With SevenNet-l3i5 (machine-learned potential), we obtain for Fe3CoNi2Ge3 (Amm2) a shear modulus (Hill average) of 39.42 GPa, a Young's modulus (Hill average) of 106.9 GPa, a highest zone-centre vibration of the computed cell of 291.5 cm⁻¹, a Poisson's ratio (Hill average) of 0.356, a longitudinal speed of sound in a polycrystal of 4.610 km/s and a transverse speed of sound in a polycrystal of 2.180 km/s.
With PBEsol, we obtain for Rh2Co3Ni(11-20) surface (P3m1) (3.9 Å thick layer) a work function of 4.6 eV.
Calculations on Ga4NP2As (Cm) with HSE06 yield a calculated widest gap near the Fermi level of 0.407 eV and a calculated gap between filled and empty levels of 0.407 eV.
With LDA, we obtain for Cd2Ge2PAs3 (C2) (remark: doubtful: it includes the strain energy of another functional's geometry) an energy of formation of -0.1 eV/atom.
With HSE06, we obtain for Ba2Cu2Cd2S5(100) surface (C2/m) (19.9 Å thick layer) an electron affinity of 2.2 eV.
With optPBE-vdW, we obtain for TiAg2Cu3Al4(010) surface (Cm) (8.3 Å thick layer) a density of states within about 0.2 eV of the Fermi level of 0.509 states/eV per atom.
With HSE06, we obtain for a substitutional Sc impurity at the Zr site in a sheet of ZrTiSe2Te2 (1 out of 12) (remark: doubtful) a work function of 5.0 eV.
With r2SCAN, we obtain for monoclinic BaBiO3 (C2/m) a density of states within about 0.4 eV of the Fermi level of 0.048 states/eV per atom.
When SrB6 (Pm-3m) is measured, the formation enthalpy is -50.4 kcal/mol, or -0.312 eV/atom (298 K). Calculations on SrB6 (Pm-3m) with TPSS (remark: doubtful: it includes the strain energy of another functional's geometry) yield an energy of formation of -0.5 eV/atom.
Calculations on a substitutional Pb impurity at the Ag site (site 2 of 2) in MgAg2SnSe4 (I-4) (1 out of 8) with r2SCAN yield a substitution energy of 0.5 eV.
Calculations on the neutral Cu vacancy in Sr2NiCuAs2 (P-6m2) (24-atom cell, μ_i = μ_i(pure element)) with HSE06 (remark: doubtful: it includes the strain energy of another functional's geometry) yield a defect formation energy of 1.2 eV.
With HISS, we obtain for a two-dimensional (2D) nanosheet of ZrS2Br2 (C2/m) (3L) an ionization energy of 7.1 eV.
With MACE-MPA-0 (machine-learned potential), we obtain for a substitutional Li impurity at the Hg site in CdHgZn2Se4 (Pmm2) (1 out of 4) a substitution energy of -1.7 eV.
Calculations on La3ScO6(010) surface (Amm2) (18.7 Å thick layer) with r2SCAN yield an ionization energy of 4.9 eV.
Calculations on SrPdP (Amm2) with PBEsol yield a bulk modulus of 83 GPa.
Calculations on MoRuAl4(010) surface (Cmmm) (4.2 Å thick layer) with PET-OMAD-S (machine-learned potential) yield a surface energy of 1.4 J/m2.
With optB86b-vdW, we obtain for In2GaN3(10-10) surface (P-3m1) (5.5 Å thick layer) (remark: doubtful: it includes the strain energy of another functional's geometry) a surface energy of 2.0 J/m2.
With HISS, we obtain for a (100) film of BaGa3Al (about 11 Å thick, with Sn for the outermost Al) a work function of 3.8 eV.
Calculations on HfNbMn2 (P4/mmm) with MACE-MPA-0 (machine-learned potential) yield an energy of formation of -0.2 eV/atom.
Calculations on a substitutional Mg impurity at the Cu site (9-fold site) in KCu3Se2 (C2/m) (1 out of 18) with r2SCAN+rVV10 yield a substitution energy of -0.7 eV.
With r2SCAN, we obtain for a substitutional Hf impurity at the Ca site in SrCa2Pt9 (C2/m) (1 out of 6) a lattice constant a of 9.372 Å, a lattice constant b of 5.409 Å, a lattice constant c of 9.297 Å, a mean distance from the doped site to its 16 nearest neighbours of 3.190 Å and a change in volume per atom of -0.633 %.
With HSE06, we obtain for ZrSnS4(100) surface (P21) (6.2 Å thick layer) an ionization energy of 7.3 eV.
With PBEsol, we obtain for ordered Ge0.75Si0.25(110) surface (I-42d) (d_slab = 15.9 Å, hydrogen termination) an ionization energy of 4.3 eV.
With BEEF-vdW, we obtain for the (010) surface of KMnF4 (P21/c) (11.5 Å film) (remark: doubtful: it includes the strain energy of another functional's geometry) a surface energy of 0.4 J/m2.